DFT results

We ran phonons alone in r2SCAN, at 300 K on C$_2$SiZr$_3$ [#194] and found that its r2SCAN electron mean free path at room temperature is 5.7 nm.
We ran phonons alone in r2SCAN, at 300 K on H$_2$NaPd [#123] and found that its r2SCAN electron mean free path at room temperature is 43.3 nm.
We ran phonons alone in r2SCAN, at 300 K on Li2IrSn [F-43m] and found that its r2SCAN electron mean free path at room temperature is 11.3 nm.
We ran phonons alone in r2SCAN, at 300 K on NiP$_3$Si$_2$ [#44] and found that its r2SCAN electron mean free path at room temperature is 13.5 nm.
We ran phonons alone in r2SCAN, at 300 K on ScBC [P63/mmc] and found that its r2SCAN electron mean free path at room temperature is 31.1 nm.
We ran phonons alone in r2SCAN, at 300 K on COSc$_2$ [#123] and found that its r2SCAN electron mean free path at room temperature is 24.4 nm.
We ran phonons alone in r2SCAN, at 300 K on ScIr2Al [Fm-3m] and found that its r2SCAN electron mean free path at room temperature is 152.4 nm.
We ran phonons alone in r2SCAN, at 300 K on Ca$_2$IZn$_2$ [#194] and found that its r2SCAN electron mean free path at room temperature is 6.9 nm.
We ran phonons alone in r2SCAN, at 300 K on H$_4$TcTi$_3$ [#123] and found that its r2SCAN electron mean free path at room temperature is 16.2 nm.
We ran phonons alone in r2SCAN, at 300 K on Ga$_3$Pt$_2$ [#164] and found that its r2SCAN electron mean free path at room temperature is 7.8 nm.
We ran phonons alone in r2SCAN, at 300 K on Ni3Si [Pm-3m] and found that its r2SCAN electron mean free path at room temperature is 9.5 nm.
When Sc2MgRu [P4/mmm] is calculated with phonons alone in r2SCAN, at 300 K, the r2SCAN electron mean free path at room temperature is 14.3 nm.
We ran phonons alone in r2SCAN, at 300 K on ordered LiNi$_2$Ge$_{0.5}$Si$_{0.5}$ [#123] and found that its r2SCAN electron mean free path at room temperature is 11.1 nm.
When LaMg$_2$Sb$_2$ [#164] is calculated with phonons alone in r2SCAN, at 300 K, the r2SCAN electron mean free path at room temperature is 4.2 nm.
When Cd$_3$Y [#225] is calculated with phonons alone in r2SCAN, at 300 K, the r2SCAN electron mean free path at room temperature is 10.9 nm.
When CsIr2As2 [I4/mmm] is calculated with phonons alone in r2SCAN, at 300 K, the r2SCAN electron mean free path at room temperature is 10.7 nm.
When LiAl5 [Cmmm] is calculated with phonons alone in r2SCAN, at 300 K, the r2SCAN electron mean free path at room temperature is 13.7 nm.
When ScPdAu3 [Cm] is calculated with phonons alone in r2SCAN, at 300 K, the r2SCAN electron mean free path at room temperature is 10.7 nm.
When GeHf$_2$Te$_2$ [#166] is calculated with phonons alone in r2SCAN, at 300 K, the r2SCAN electron mean free path at room temperature is 13.7 nm.
When CaN$_3$Ti$_2$ [#164] is calculated with phonons alone in r2SCAN, at 300 K, the r2SCAN electron mean free path at room temperature is 2.4 nm.
We ran phonons alone in r2SCAN, at 300 K on ScNbB4 [P6/mmm] and found that its r2SCAN electron mean free path at room temperature is 25.2 nm.
We ran phonons alone in r2SCAN, at 300 K on Ca4Rh3H12 [Im-3m] and found that its r2SCAN electron mean free path at room temperature is 54.2 nm.
When Li$_5$BCH$_2$ [#187] is calculated with phonons alone in r2SCAN, at 300 K, the r2SCAN electron mean free path at room temperature is 12.9 nm.
When NaTi2CO2 [No. 164] is calculated with phonons alone in r2SCAN, at 300 K, the r2SCAN electron mean free path at room temperature is 6.1 nm.
We ran phonons alone in r2SCAN, at 300 K on MgN$_3$Ti$_2$ [#71] and found that its r2SCAN electron mean free path at room temperature is 5.5 nm.
When Nb2SnB [P63/mmc] is calculated with phonons alone in r2SCAN, at 300 K, the r2SCAN electron mean free path at room temperature is 7.3 nm.
We ran phonons alone in r2SCAN, at 300 K on γ-Nb4N3 [I4/mmm] and found that its r2SCAN electron mean free path at room temperature is 3.4 nm.
When As$_3$Sn [#166] is calculated with phonons alone in r2SCAN, at 300 K, the r2SCAN electron mean free path at room temperature is 10.5 nm.
When LiNi [#187] is calculated with phonons alone in r2SCAN, at 300 K, the r2SCAN electron mean free path at room temperature is 14.8 nm.
We ran phonons alone in r2SCAN, at 300 K on ordered ZrSb$_{0.5}$P$_{0.5}$ [#194] and found that its r2SCAN electron mean free path at room temperature is 14.2 nm.
When GaNbZn$_2$ [#123] is calculated with phonons alone in r2SCAN, at 300 K, the r2SCAN electron mean free path at room temperature is 25.4 nm.
We ran phonons alone in r2SCAN, at 300 K on shandite-type Ni3Sn2S2 [R-3m] and found that its r2SCAN electron mean free path at room temperature is 6.7 nm.